formula & symmetry & system & functional & result \\
\hline
orthorhombic Cu$_2$FeSiSe$_4$ & #42 & - & HISS & calculated largest eigenvalue gap in the neighborhood of the Fermi level 2.619 eV; calculated energy of the lowest unoccupied state relative to the highest occupied state 2.619 eV; largest single-site spin moment (m$_{max}$) 3.639 μB \\
InGa$_3$Se$_4$ & - & Si incorporated on the Ga sublattice (Si$_{Ga}$) (site 1 of 3) in a sheet, 5.56% Si substitution & HSE & calculated largest eigenvalue gap in the neighborhood of the Fermi level 2.203 eV; calculated energy of the lowest unoccupied state relative to the highest occupied state 0.000 eV \\
triclinic RbSbS$_2$ & #2 & - & DFT-LDA & calculated largest eigenvalue gap in the neighborhood of the Fermi level 1.551 eV; calculated energy of the lowest unoccupied state relative to the highest occupied state 1.551 eV \\
Na3Fe3Se6HO23 & P1 & - & HSE & calculated largest eigenvalue gap in the neighborhood of the Fermi level 1.826 eV; calculated energy of the lowest unoccupied state relative to the highest occupied state 0.395 eV; largest single-site spin moment (m$_{max}$) 4.167 μB \\